crystal & space group & case & functional & result \\
\hline
L12 ScIr3 & Pm-3m & neutral Sc vacancy, 32-atom cell & r²SCAN & electronic DOS in a window of about ±0.4 eV centered on the Fermi energy 0.875 states/eV per atom \\
In$_3$AlAsSb$_3$ & No. 156 & phosphorus on the arsenic site, substituted fraction x = 1/4 & PBEsol & ΔE$_{sub}$ 0.15 eV \\
VCuAl & I4mm & neutral H interstitial, 27-atom cell & HSE06 & electronic DOS in a window of about ±0.4 eV centered on the Fermi energy 0.372 states/eV per atom \\
MgRh5Zn4 & P4/mmm & - & PET-OMAD-S (machine-learned potential) & average volume per atom 13.4 Å³/atom \\